Calculated properties

Q: What does GGA-PBEsol give for a (100) thin film of Co1 Ni2 Ta1 (around 7 Å in thickness)?
A: The work function is 4.60 eV.

Task: estimate the GGA-PBEsol result for the (100) surface plane of Al1 Mn5 (space group Cmmm) (3.9 Å thin film) (remark: doubtful).
Answer: work function 5.03 eV

Q: What does r²SCAN give for the (100) surface plane of Al2 Ni1 (space group C2/m) (6.4 Å thin film)?
A: The work function is 4.58 eV.

Q: What does GGA-PBEsol give for the (100) surface plane of Fe4 Pd2 Pt3 (space group C2/m) (8.0 Å thin film)?
A: The work function is 4.72 eV.

Task: estimate the HSE result for the (001) surface plane of Al5 S8 (space group F-43m) (4.9 Å thin film) (remark: doubtful).
Answer: work function 6.59 eV

Task: estimate the GGA-PBEsol result for the (100) surface of Zr3TiN4 (space group I4/mmm) (11.2 Å film).
Answer: work function 2.46 eV

Task: estimate the r2SCAN+rVV10 result for the (10-10) surface plane of Ag1 Pt8 (space group P-31m) (8.3 Å thin film).
Answer: work function 5.38 eV

Task: estimate the MS0 result for the (010) surface plane of Hf2 N1 Ti1 (space group Immm) (8.1 Å thin film).
Answer: work function 3.36 eV

Q: What does r²SCAN give for the (100) surface plane of ordered RuGe0.5Si0.5 (space group P21) (9.5 Å thin film)?
A: The work function is 4.62 eV.

Task: estimate the GGA-PBEsol result for the (110) surface of SrMg2Y (space group P4/mmm) (13.9 Å film).
Answer: work function 3.26 eV

Task: estimate the HSE result for the (001) surface plane of Ba1 Pd1 Sr2 (space group Cmcm) (10.4 Å thin film).
Answer: work function 2.46 eV

Q: What does rev-vdW-DF2 give for the (010) surface plane of Au6 Mg2 Pd1 (space group C2/m) (3.9 Å thin film)?
A: The work function is 4.97 eV.

Task: estimate the r2SCAN+rVV10+SOC result for the (100) surface plane of Ag3 Ba1 Sn1 (space group I4mm) (9.9 Å thin film).
Answer: work function 3.56 eV

Q: What does GGA-PBEsol give for the (100) surface plane of ordered InAs0.5Sb0.5 (space group P4/nmm) (8.5 Å thin film)?
A: The work function is 4.52 eV.

Q: What does BEEF-vdW give for the (111) surface plane of Ga3 Mg1 (space group Pm-3m) (9.5 Å thin film)?
A: The work function is 4.04 eV.

Q: What does r²SCAN give for the (010) surface of Ag8Cu (space group P-1) (9.7 Å film)?
A: The work function is 4.19 eV.